Computed values

Cs<sub>2</sub>SnI<sub>6</sub> double perovskite, -2.25% uniaxial strain along [111] by PBE (remark: doubtful: the gap is so narrow that the bands may be inverted) -> hole mass (harmonic mean over directions) 0.973 m_e
Sr<sub>2</sub>AlSbO<sub>6</sub> (Fm-3m, no. 225), +1.5% uniaxial strain along [110] by PBE (remark: doubtful) -> hole mass (harmonic mean over directions) 0.968 m_e